Simulation summary

Q: What does r2SCAN meta-GGA give for YRh5 [P6/mmm]?
A: The compression modulus is 198 GPa.

Task: estimate the r2SCAN+U result for Ce8Gd2O19 [P-4m2].
Answer: maximum local magnetic moment 6.81 Bohr magnetons, saturation magnetisation μ_0M_s 0.00 T and lowest energy among non-FM spin configurations, referenced to FM -2 meV per magnetic atom